DFT results

Formula; Space group; Theory; Remark; Result
cubic FeNi3(110) on cubic RbMnF3(110); -; r2SCAN+rVV10; this method failed a lab check: work of separation; work of separation 0.944 J/m²
V(110) on fluorite-structured ThO2(111); -; r2SCAN+rVV10; this method failed a lab check: a work of adhesion's change between two substrates; "work of separation 1.83 J/m²; work of adhesion (at most twice the metal's surface energy) 1.83 J/m²; contact angle 112 degrees"
CdP2; Pna21; HSE06; -; "complexity factor of the holes in HSE06 2.2; hole mass in HSE06, in the lightest direction 0.48 mₑ; hole mass in HSE06, in the heaviest direction 1.34 mₑ; least vertical distance from the holes' band to the next, near its edge, in HSE06 0.08 eV; assured complexity factor of the holes in HSE06 2.2; assured density-of-states mass of the holes in HSE06 1.04 mₑ"
cubic NdB6(111) on hexagonal Ru(0001); -; r2SCAN+rVV10; -; "work of separation 3.40 J/m²; shortest distance across 2.07 Å; contact potential -0.907 eV"
chalcopyrite MgGeP2(001) on cubic KMgF3(100); -; r2SCAN+rVV10; -; "work of separation 0.661 J/m²; shortest distance across 1.99 Å; interface dipole 1.46 eV"
Mg(OH)2/SnSe2 van der Waals heterostructure; -; r2SCAN+rVV10 with HSE06 band edges; "unreliable, as it has next to no gap; this method failed a lab check: barrier for holes"; hole barrier from the lower sheet into the upper -0.459 eV
film of ZrSi2 on InAs(001); -; r2SCAN with HSE06 band edges; "this method failed a lab check: a barrier's change between two contacts on one III–V crystal; this method failed a lab check: a barrier's change between two nitrides or other such compounds on Si or Ge"; "electron barrier -0.584 eV; hole barrier 0.833 eV"
orthorhombic Ca2SnO4(010) on a hexagonal BN(0001) substrate; -; r2SCAN+rVV10 with HSE06 band edges; -; "valence offset (film less substrate) -1.01 eV; conduction offset (film less substrate) -2.05 eV"
film of C49-TiSi2 on Ga2AsSb(110); -; r2SCAN with HSE06 band edges; "this method failed a lab check: a barrier's change between two contacts on one III–V crystal; this method failed a lab check: a barrier's change between two nitrides or other such compounds on Si or Ge"; "electron barrier 0.163 eV; hole barrier 0.249 eV"
cubic PbS(110) on monoclinic InTaO4(110); -; r2SCAN+rVV10; -; "work of separation 0.713 J/m²; shortest distance across 2.32 Å; interface dipole -0.355 eV"
Cmc21 Si2N2O(110) on Fd-3m Si(110), fit 2; -; r2SCAN+rVV10 with HSE06 band edges; -; "valence offset (film less substrate) -2.59 eV; conduction offset (film less substrate) 2.95 eV"
orthorhombic Pd3S(001)/trigonal La2O2S(0001) Schottky contact; -; r2SCAN+rVV10 with HSE06 band edges; this method failed a lab check: a barrier's change between two metals on one substrate; "electron barrier 2.26 eV; hole barrier 1.83 eV"
fcc Au(110)/β-PbF2(110) Schottky contact; -; r2SCAN+rVV10 with HSE06 band edges; this method failed a lab check: a barrier's change between two metals on one substrate; "electron barrier 2.15 eV; hole barrier 3.28 eV"
amorphous Y0.6Hf0.4O1.7 on GaN; -; r2SCAN with hybrid band edges; a learned potential made the glass; hole barrier 1.15 eV
Cd(0001) on GeO2(0001) (quartz type); -; r2SCAN+rVV10; -; spacing 3.13 Å
Pm-3m SrTiO3(110) on P42/m PdS(101), fit 2; -; r2SCAN+rVV10 with HSE06 band edges; -; "valence offset (film less substrate) -2.09 eV; conduction offset (film less substrate) 0.364 eV"